When a Ta8Sn(110) slab (I4/mmm, No. 139) (thickness t = 20.8 Å) is calculated with HSE12s, the density of states within about 0.2 eV of the Fermi level is 0.820 states/eV per atom.
When Sr3In4Ge2 (C2/m) is calculated with BEEF-vdW, the density of states within about 0.2 eV of the Fermi level is 0.258 states/eV per atom.